DFT results

crystal, space group, system, functional, remark, result, measured
alpha-MnMoO4-type CrVO4, -, 1.5 GPa, DFT-PBEsol, -, largest on-site spin moment 2.591 μB, "CrVO4 (CrVO4 type, Cmcm) at ambient pressure: ordered moment 2.1 μB (for Cr, neutron diffraction)"
CuInTe2, I-42d, -, DFT-r2SCAN, -, E_form -0.37 eV per atom, formation enthalpy -107.1 kJ/mol
Cs2FeBrF6, "I4/mmm, tetragonal", "spin-polarized, FM", rSCAN, -, largest on-site spin moment 4.186 μB, -
C2H8Cl2N4Te2Zn, "P-1, triclinic", -, r2SCAN+D3(BJ), -, average volume per atom 15.7 A^3/atom, -
Bi2RuAlO6, "R-3, rhombohedral", ε_biax = +0.5% in the (0001) plane, revTPSS, -, density of states within about 0.2 eV of the Fermi energy 0.423 states/eV per atom; spin polarization near the Fermi level -95.95 %; largest on-site spin moment 0.723 μB, -
Ag2AuCu5, "Amm2, orthorhombic", -, DFT-PBEsol, -, reflectivity at 589 nm 71.10 %; 589 nm refractive index 1.145; k (589 nm) 3.353; k (193 nm) 1.474, -
ordered LaTa0.5Nb0.5N2O, "Pm, monoclinic", -, DFT-r2SCAN, -, electron band mass 0.80 m0, -
KHg2F5, Immm, -, DFT-PBEsol, doubtful, directionally averaged hole effective mass (harmonic mean) 4.673 m0, -
TiCr2AlC2, "P63/mmc, hexagonal", 20 GPa, DFT-r2SCAN, doubtful, average volume per atom 10.1 A^3/atom, -
TeAsCl, "P3m1, trigonal", -, DFT (LDA), -, incompressibility 37 GPa, -
BaAg2MnTe4, I222, -, WC, -, density of states within about 0.2 eV of the Fermi energy 0.350 states/eV per atom; spin polarization near the Fermi level 58.08 %; largest on-site spin moment 3.335 μB, -
HgO, F-43m, -, HSE06+D3(BJ), doubtful: it includes the strain energy of another functional's geometry, total energy with respect to the Pnma structure 153.7 meV/atom, -
B3N2P, "Fmm2, orthorhombic", -, r2SCAN+D3(BJ), -, lattice parameter a 2.703 Å; length of lattice vector b 7.100 Å; c 14.40 Å; density ρ 2.196 g/cm³; avg. NN distance r_NN 1.509 Å, -
Mo8Ni, "I4/mmm, tetragonal", -, DFT-PBEsol, -, elastic tensor component C33 409.2 GPa; elastic tensor component C44 86.48 GPa; ν_H 0.354; v_L (polycrystal) 6.106 km/s; transverse elastic wave velocity in the polycrystal 2.903 km/s; Debye temperature (elastic) 395.4 K, -
N, "C2221, orthorhombic", 0.5 GPa, r2SCAN+D3(BJ), -, average volume per atom 17.9 A^3/atom, -
MnCo3Ga2, "P-3m1, trigonal", +1.2% uniaxial strain parallel to [1-100], MACE-MPA-0 (machine-learned potential), -, ΔE vs. the undeformed cell 1.210 meV/atom; uniaxial normal stress (compression negative) 2.656 GPa, -